DFT results

With HSE06, we obtain for GaTaHf in Ima2, #46 a volume of 18.1 Å³ per atom.
With PBEsol+U, we obtain for MnPbMg$_{2}$O$_{6}$ in R3, #146 a volume of 10.8 Å³ per atom.
Calculations on BaRuP in P4/nmm with r2SCAN+SOC yield a volume of 27.4 Å³ per atom.
With HSE06, we obtain for InGaV2O8 in P2 a volume of 10.3 Å³ per atom.
Calculations on PbGe$_{3}$O$_{8}$ in P2, #3 with MACE-MPA-0 (machine-learned potential) yield a volume of 10.7 Å³ per atom.
With PBEsol, we obtain for MAX-phase GaZr$_{2}$C a volume of 16.6 Å³ per atom.
With PBEsol, we obtain for MnPbZnMgO$_{6}$ in R3, #146 a volume of 10.8 Å³ per atom.
Calculations on ZnW$_{2}$Ti$_{3}$ in P4/mmm, #123 with r2SCAN yield a volume of 15.8 Å³ per atom.